First-principles data

Q: What does PBEsol on HSE06 geometries give for a vacancy of Hf in monoclinic HfO2 (P21/c) (charge -3, spin 1/2, about C1 symmetry, nucleus: Hf with 7 O at 2.05 to 2.25 Å, 4.05 Å from the atom with the most spin) (remark: this charge is never the stable one; the isotropic part lacks core polarization)?
A: The isotropic component of the ¹⁷⁷Hf hyperfine tensor is 9.99 MHz and the dipolar ¹⁷⁷Hf hyperfine coupling constant T (A∥ = a_iso + 2T) is 3.51 MHz.

Q: What does PBEsol on HSE06 geometries give for the point defect Va_O in hafnon (hafnium(IV) silicate) (charge +1, spin 1/2, about Cs symmetry, nucleus: Hf with 7 O at 2.02 to 2.26 Å, 3.74 Å from the atom with the most spin) (remark: this charge is never the stable one; the isotropic part lacks core polarization)?
A: The isotropic component of the ¹⁷⁷Hf hyperfine tensor is 26.1 MHz and the dipolar ¹⁷⁷Hf hyperfine coupling constant T (A∥ = a_iso + 2T) is 4.08 MHz.